{"formula": "Cd3Mg4S6Se", "sg": "R3m", "xc": "PBEsol", "mean atomic volume [Å3/atom]": 24}
{"formula": "MgZn3S4", "sg": "P3m1", "xc": "r2SCAN", "mean atomic volume [Å3/atom]": 20}
{"formula": "Be2Li3NaS4", "sg": "Cm, No. 8", "case": "at 8 GPa", "xc": "HSE06+BSE", "index of refraction n at a wavelength of 589 nm accounting for electron-hole attraction": 2.392}
{"formula": "Mo3TiSi2C6", "sg": "P3m1, No. 156", "case": "-1.5% uniaxial strain along [0001]", "xc": "MACE-MPA-0 (machine-learned potential)", "mean atomic volume [Å3/atom]": 12}
{"formula": "SnNiCa", "sg": "P4/nmm, No. 129", "case": "on the lattice of CaNiGe", "xc": "r2SCAN", "remark": "without LO-TO splitting", "maximum zone-center phonon frequency (no LO-TO splitting) [cm⁻¹]": 257}
{"formula": "GaBAs2", "sg": "P3m1, No. 156", "case": "-1.2% biaxial strain in the (0001) plane", "xc": "r2SCAN", "remark": "without LO-TO splitting", "maximum zone-center phonon frequency (no LO-TO splitting) [cm⁻¹]": 640}
{"formula": "Cd4ZnSSe4", "sg": "Imm2, No. 44", "xc": "PET-MAD-S 1.6 (machine-learned potential)", "softest optical mode frequency at q = 0 (negative if unstable) [cm⁻¹]": 34.81}
{"formula": "Zr2TiSb", "sg": "P4/mmm", "xc": "PBEsol", "remark": "without LO-TO splitting", "maximum zone-center phonon frequency (no LO-TO splitting) [cm⁻¹]": 228}